## Hf6 In1 Pb1 Zn4 (space group No. 139), biaxial ε$_{∥}$ = +2%, (001) plane
HSEsol results
density of states N(E) averaged over approximately E$_{F}$ ± 0.4 eV: 0.554 states/eV per atom

## Ge1 Si1 Y1 (space group No. 194)
DFT-r2SCAN results
density of states N(E) averaged over approximately E$_{F}$ ± 0.4 eV: 0.507 states/eV per atom
relative energy vs. P6/mmm ordering: 6.114 meV atom⁻¹